Simulation summary

[transition-state theory on HSE06-D3(BJ)//r²SCAN+rVV10 with a ωB97M-V cluster correction] (101) surface of α-cristobalite SiO₂ with a single-silanol density of 4.9 nm⁻², etch step (*NH)(*O)2SiF + HF(g) → (*NH)(*O)SiF2 + *OH (HF breaking the Si-O back bond; NH in place of one of the site's O neighbours), lateral cell size: 1.63 nm² (remark: r2SCAN+rVV10 missed its lab check on barriers): log10 of the rate of crossing the barrier in s⁻¹ (from the gas at 1 Torr, per free site, 25 °C) = -13.7, log10 of the rate of crossing the barrier in s⁻¹ (from the gas at 1 Torr, per free site, 250 °C) = -6.9, log10 of the rate of crossing the barrier in s⁻¹ (from the gas at 1 Torr, per free site, 600 °C) = -3.2, log10 of the rate constant of crossing the barrier in s⁻¹ (from the adsorbed state, 25 °C) = -13.6, log10 of the rate constant of crossing the barrier in s⁻¹ (from the adsorbed state, 250 °C) = -2.6, log10 of the rate constant of crossing the barrier in s⁻¹ (from the adsorbed state, 600 °C) = 3.2
[transition-state theory on HSE06-D3(BJ)//r²SCAN+rVV10 with a CCSD(T) cluster correction] (111) surface of silicon with every outermost atom terminated by a single hydrogen atom, etch step (*Si)3Si• + CH3F(g) → (*Si)3SiF + CH3(g) (the dangling bond taking F from CH3F), lateral cell size: 1.15 nm² (remark: this method missed its lab check on barriers; semilocal DFT tends to lower or remove radicals' barriers): log10 of the rate of crossing the barrier in s⁻¹ (from the gas at 1 Torr, per free site, 25 °C) = -12.1, log10 of the rate of crossing the barrier in s⁻¹ (from the gas at 1 Torr, per free site, 250 °C) = -5.0, log10 of the rate of crossing the barrier in s⁻¹ (from the gas at 1 Torr, per free site, 600 °C) = -0.9, log10 of the rate constant of crossing the barrier in s⁻¹ (from the adsorbed state, 25 °C) = -4.8